First-principles data

r2SCAN+rVV10 run on iPrOH adsorbed on bare Ge(100), with buckled dimers (p(2×2)), molecular adsorption, coverage 0.78 nm⁻² finished: shortest bond from adsorbate O to surface Ge = 2.12 Å, largest change in C–O bond distance upon adsorption = 0.052 Å, largest change in O–H bond distance upon adsorption = 0.011 Å, largest adsorption-induced change in C-C bond length = -0.011 Å